First-principles data

* bare Ru(0001), surface Ru atom (bonded to 9 Ru, and to Ga of the adsorbate; level with the adsorbate-free surface's top heavy atom; one of 3 alike) beside reacted GaMe3 (split into CH3Ga (on Ru) and 2 × CH3 (on Ru)), coverage 0.99 per nm²: RPBE ΔSCF on r2SCAN+rVV10 geometries (remark: its lab check passed, but had no case like this; other products may be lower) core-level Ru 3d5/2 binding energy (from the Fermi level, calibrated to one measured line) 279.61 eV, core-level Ru 3d5/2 binding-energy shift (relative to the substrate's own line) -0.38 eV
* bare RuAl(110), surface Ru atom (bonded to 6 Al and 4 Ru, and to W of the adsorbate; 0.1 Å above the adsorbate-free surface's top heavy atom) beside reacted WF6 (split into F4W (on Al and Ru) and 2 × F (on Al and Ru)), coverage 1.00 per nm²: PBEsol ΔSCF on r2SCAN+rVV10 geometries (remark: its lab check passed, but had no case like this; its calibration, in a metal, may not carry over; other products may be lower) core-level Ru 3d5/2 binding energy (from the Fermi level, calibrated to one measured line) 279.40 eV